Formula	Symmetry	Method	Lattice constant a [Å]	Lattice constant b [Å]	Lattice constant c [Å]	Cell angle β [degrees]	expt.
monoclinic Cu<sub>2</sub>GeS<sub>3</sub>	Cc, no. 9	vdW-DF2	6.710	11.702	6.765	109.12	a = 5.3 Å (on the paper's own axes)